DFT results

DD-PBE0 on HSE06 geometries run on diamond-cubic Ge (space group Fd-3m), Ru on Ge's site, at the measured lattice, charge -1, spin 1/2, about C3v symmetry, nucleus: Ge with 4 Ge at 2.44 to 2.45 Å, 10.16 Å from the atom with the most spin, mean of 3 alike (remark: sensitive to the k-mesh; the isotropic part lacks core polarization) finished: isotropic hyperfine coupling A_iso of the ⁷³Ge nucleus = -10.2 MHz, ⁷³Ge axial hyperfine parameter b (defined by A∥ = a + 2b) = -0.28 MHz
PBEsol on HSE06 geometries run on zinc-blende SiGe (space group F-43m), interstitial Zn, an ordered alloy, charge +1, spin 1/2, about Td symmetry, nucleus: Ge with 4 Si at 2.40 Å, 4.81 Å from the atom with the most spin, mean of 4 alike (remark: another electronic state than HSE06's; not a gapped ground state in this method; the isotropic part lacks core polarization) finished: isotropic hyperfine coupling A_iso of the ⁷³Ge nucleus = 0.20 MHz, ⁷³Ge axial hyperfine parameter b (defined by A∥ = a + 2b) = 0.00 MHz